Computed values

Within GGA-PBEsol, a (010)-oriented film of Hf3Pt2PdZnIn2 (about 13 Å thick ({10-10} on the underlying hexagonal axes), with Tl for the outermost In) is found to have a DOS near EF (about ±0.2 eV) of 0.680 states/eV per atom. TiAlN (I-4m2, No. 119) was studied in optB86b-vdW, where its DOS near EF (about ±0.2 eV) equals 0.670 states/eV per atom. A (001)-oriented surface of NbCo (Pnma, No. 62) (7.5 Å film) was studied in HISS, where its computed electronic band gap equals 0.0 eV. Within HSE, the (110) surface of Sc5MnCu4 (P4/mmm) (9.0 Å film) is found to have a DOS near EF (about ±0.2 eV) of 0.599 states/eV per atom, a spin polarisation near the Fermi level of -14.13 % and a max. atomic spin moment ms of 3.746 μB. CaMgTe2Mo2O12 (P-4, No. 81) was studied in SOGGA11, where its lowest photon energy hν with α ≥ 10 μm⁻¹ equals 3.285 eV, its reflectance (589 nm) equals 16.14 %, its refractive index at 589 nm equals 2.343, its extinction coefficient k at 589 nm equals 0.000, its refractive index at 193 nm equals 2.404 and its extinction coefficient k at 193 nm equals 1.005. A (010)-oriented surface of KAlTi2O6 (C2/c, No. 15) (11.4 Å film) was studied in HSE, where its mean distance to the closest neighbouring atom equals 1.878 Å, its vertical distance between the film's topmost and bottommost nuclei equals 9.690 Å and its smallest interatomic separation equals 1.757 Å. A (010)-oriented surface of Ru2Co2NiAl5 (Amm2, No. 38) (4.1 Å film) was studied in r²SCAN, where its E_surf equals 2.3 J m⁻². Cd at the In position (site 3 of 5) in In5GaP2Sb4 (P1, No. 1) (1 in 10) was studied in LDA, where its DOS near EF (about ±0.4 eV) equals 0.187 states/eV per atom. Within rev-vdW-DF2, the (100) surface of Rh5Ge2Si (Pbam) (10.7 Å film) (remark: doubtful: it includes the strain energy of another functional's geometry) is found to have an E_surf of 1.8 J m⁻². Pt at the Co position (site 5 of 8) in Co8NiAg (P3m1, No. 156) (4.17% Pt) was studied in GGA-PBEsol, where its DOS near EF (about ±0.4 eV) equals 0.911 states/eV per atom, its spin polarisation near the Fermi level equals -56.19 %, its total spin magnetic moment of the cell equals 39.67 μB and its max. atomic spin moment ms equals 1.742 μB. Ge at the Sn position (6-fold site) in PdNiAu2Sn4 (P2/m, No. 10) (1 in 16) was studied in HSE (remark: doubtful: it includes the strain energy of another functional's geometry), where its energy of substitution equals 0.5 eV. Within HSE, a (001)-oriented surface of MgRh4Ge6 (I-42m, No. 121) (4.5 Å film) (remark: doubtful) is found to have a DOS near EF (about ±0.2 eV) of 0.409 states/eV per atom. A neutral Cs vacancy in CsNa2Bi (Pmmn, No. 59) (32-atom cell, from the pure elements) was studied in PET-OMat-S (machine-learned potential), where its ΔEf equals 1.3 eV. Sn at the Sb position (site 2 of 3) in La2AuSb4 (P-4m2, No. 115) (25% Sn) was studied in r²SCAN, where its lattice parameter along the a axis equals 4.506 Å, its c-axis length equals 10.07 Å, its ⟨d⟩ from the doped site to its 8 NNs equals 3.333 Å and its atomic volume change ΔΩ/Ω0 equals -0.128 %. Within HSE, a (11-20)-oriented surface of Li2SrSe2 (P-3m1, No. 164) (8.6 Å film) is found to have an E_surf of 0.5 J m⁻². Within r2SCAN+rVV10, LiRuO3 (P2_1/m, No. 11) is found to have a V/N of 11 A^3/atom. A (110)-oriented surface of HfPdCuIn (F-43m, No. 216) (6.8 Å film) was studied in r²SCAN, where its E_surf equals 1.6 J m⁻². Within MACE-MPA-0 (machine-learned potential), MnPt7Ge2 (I4/mmm) is found to have a bulk modulus K of 184 GPa. Al2GaP3 (C2/m, No. 12) was studied in LAK, where its DOS near EF (about ±0.4 eV) equals 0.338 states/eV per atom. Within WC, a (111)-oriented surface of Li2PtH6 (lithium hexahydridoplatinate(IV)) (Fm-3m, No. 225) (7.6 Å film) is found to have an ionization potential of 6.4 eV. Within GGA-PBEsol, tetragonal cesium strontium chloride is found to have an elastic stiffness constant C44 of 7.60 GPa, an isotropic Poisson ratio (VRH) of 0.315, a polycrystalline longitudinal sound velocity of 3.353 km s⁻¹, a transverse wave speed cT in a polycrystalline solid of 1.741 km s⁻¹ and a θD from elastic constants of 178.8 K. Within HSE, Se at the Te position (site 2 of 2) in La4GeTe3 (Cmmm, No. 65) (1 in 12) is found to have a DOS near EF (about ±0.4 eV) of 0.358 states/eV per atom. A neutral O vacancy (site 3 of 4) in MgCrP2O7 (C2, No. 5) (33-atom cell) was studied in PBEsol+DMFT, where its largest local d moment surviving at long times in the paramagnet equals 3.930 μB and its highest instantaneous on-site magnetic moment of the d electrons equals 3.969 μB. Within SOGGA, La2YIn3Se6 (C2/m, No. 12) (remark: doubtful: it includes the strain energy of another functional's geometry) is found to have a ΔHf of -1.2 eV per atom.